First-principles data

We ran r²SCAN+rVV10 shifted to the HSE06 gap on BaNd2S4 (Pnma) and found that its refractive index at long wavelengths is 2.40, its electronic permittivity is 5.77, its refractive index at 589 nm is 2.54, its birefringence at long wavelengths is 0.023, its birefringence at 589 nm is 0.024 and its onset of direct absorption at 1 per μm is 3.10 eV.

We ran r²SCAN+rVV10 shifted to the HSE06 gap on K2TlUSe4 (P2/m) and found that its refractive index at long wavelengths is 2.58, its electronic permittivity is 6.67, its refractive index at 589 nm is 2.96, its birefringence at long wavelengths is 0.547, its birefringence at 589 nm is 0.751 and its onset of direct absorption at 1 per μm is 1.31 eV.

When Rb4K2SbAs (P-6m2) is calculated with r²SCAN+rVV10 shifted to the HSE06 gap, the refractive index at long wavelengths is 2.56, the electronic permittivity is 6.55, the refractive index at 589 nm is 2.57, the birefringence at long wavelengths is 0.160, the birefringence at 589 nm is 0.019 and the onset of direct absorption at 1 per μm is 0.89 eV.

When Ba2Sn (Pnma) is calculated with r²SCAN shifted to the HSE06 gap, the refractive index at long wavelengths is 4.01, the electronic permittivity is 16.1, the refractive index at 589 nm is 3.08, the birefringence at long wavelengths is 0.047, the birefringence at 589 nm is 0.259 and the onset of direct absorption at 1 per μm is 0.42 eV.

When Zn3BeTe4 (I-42m) is calculated with r²SCAN shifted to the HSE06 gap + SOC, the refractive index at long wavelengths is 2.70, the electronic permittivity is 7.31, the refractive index at 589 nm is 2.94, the birefringence at long wavelengths is 0.009, the birefringence at 589 nm is 0.013 and the onset of direct absorption at 1 per μm is 2.62 eV.

When C7H5ONS (P2_1) is calculated with r²SCAN+rVV10 shifted to the HSE06 gap, the refractive index at long wavelengths is 1.91, the electronic permittivity is 3.64, the refractive index at 589 nm is 1.99, the birefringence at long wavelengths is 0.671, the birefringence at 589 nm is 0.794 and the Abbe number is 15.

We ran r²SCAN+U shifted to the HSE06 gap on Li2Mn3F8 (P-1) and found that its refractive index at long wavelengths is 1.47, its electronic permittivity is 2.17, its refractive index at 589 nm is 1.48, its birefringence at long wavelengths is 0.010, its birefringence at 589 nm is 0.011 and its Abbe number is 75.

We ran r²SCAN shifted to the HSE06 gap + SOC on K3AlBi2 (Ibam) and found that its refractive index at long wavelengths is 3.07, its electronic permittivity is 9.45, its refractive index at 589 nm is 3.24, its birefringence at long wavelengths is 0.289, its birefringence at 589 nm is 0.804 and its onset of direct absorption at 1 per μm is 0.73 eV.

We ran r²SCAN+rVV10 shifted to the HSE06 gap on RbAg2PSe4 (I-42m) and found that its refractive index at long wavelengths is 2.52, its electronic permittivity is 6.37, its refractive index at 589 nm is 2.78, its birefringence at long wavelengths is 0.202, its birefringence at 589 nm is 0.236 and its onset of direct absorption at 1 per μm is 2.48 eV.

We ran r²SCAN shifted to the HSE06 gap on KBa2PuO6 (P21/c) and found that its refractive index at long wavelengths is 2.02, its electronic permittivity is 4.07, its refractive index at 589 nm is 2.10, its birefringence at long wavelengths is 0.022, its birefringence at 589 nm is 0.022 and its Abbe number is 16.

When NdPaN2Se (I4mm) is calculated with r²SCAN shifted to the HSE06 gap, the refractive index at long wavelengths is 2.86, the electronic permittivity is 8.18, the refractive index at 589 nm is 3.14, the birefringence at long wavelengths is 0.221, the birefringence at 589 nm is 0.290 and the onset of direct absorption at 1 per μm is 2.63 eV.

When Sr3GeO5 (I4/mcm) is calculated with r²SCAN shifted to the HSE06 gap, the refractive index at long wavelengths is 1.81, the electronic permittivity is 3.29, the refractive index at 589 nm is 1.84, the birefringence at long wavelengths is 0.009, the birefringence at 589 nm is 0.010 and the Abbe number is 46.